DFT results

formula & system & theory & remark & d(Al–O) between the attacked and leaving atoms [Å] & separation between the Al under attack and the incoming molecule's attacking H [Å] & d(H_attacking–H_transferred) [Å] & O···H distance (leaving atom to transferred atom) [Å] \\
\hline
amorphous Al3O3N & reaction Al-O + H2 → Al-H + H-O of one molecule with one Al-O bond, at one 1.9 Å bond picked for a low transition state, with the attacked Al bonded to 5 O, and the leaving O to 3 Al at angles of 122° and 145° to the bond, in the product & r2SCAN+rVV10 & a learned potential made the glass; the molecule falls apart with no barrier & 2.96 & 1.61 & 1.18 & 1.03 \\